Simulation summary

1. (11$\bar{2}$0) AlPtMn surface (P6$_3$/mmc): r2SCAN γ$_{surf}$ 1.77 J m-2
2. (010) AlY$_3$S$_6$ surface (Pnnm): r2SCAN γ$_{surf}$ 0.86 J m-2
3. (40$\bar{1}$) Y$_6$C$_2$N surface (C2/m): r2SCAN γ$_{surf}$ 1.04 J m-2
4. (110) RuInCa$_2$O$_6$ surface (C2/m): r2SCAN γ$_{surf}$ 1.50 J m-2
5. (100) Zn$_2$NI surface (Pnma): r2SCAN (remark: perhaps lowered by a distortion) γ$_{surf}$ 0.64 J m-2
6. (001) SnAgTe$_2$ surface (P4/mmm): r2SCAN+rVV10 γ$_{surf}$ 0.39 J m-2
7. (110) ZnCu$_2$SiS$_4$ surface (Pmn2$_1$): r2SCAN+rVV10 γ$_{surf}$ 0.50 J m-2
8. (10$\bar{1}$7) Tb$_2$CTe surface (R$\bar{3}$m): r2SCAN γ$_{surf}$ 0.81 J m-2
9. (121) Al$_5$Sb$_3$Te$_3$ surface (Pmm2): r2SCAN+rVV10 γ$_{surf}$ 0.68 J m-2
10. GeSbSe (C2/m), (100) surface: r2SCAN+rVV10 γ$_{surf}$ 0.19 J m-2
11. (010) ZnNdCsTe$_3$ surface (Cmcm): r2SCAN+rVV10 γ$_{surf}$ 0.29 J m-2
12. Hf2Si (I4/mcm), (211) surface: r2SCAN γ$_{surf}$ 2.27 J m-2
13. (110) pyrochlore Nb$_2$Cd$_2$O$_7$ surface: r2SCAN γ$_{surf}$ 1.24 J m-2
14. BaP4Te2 (Pnma), (100) surface: r2SCAN+rVV10 γ$_{surf}$ 0.42 J m-2
15. (001) Rh$_2$Ca$_5$ surface (C2/c): r2SCAN γ$_{surf}$ 0.75 J m-2
16. (013) GaPd$_2$ surface (Pnma): r2SCAN γ$_{surf}$ 1.43 J m-2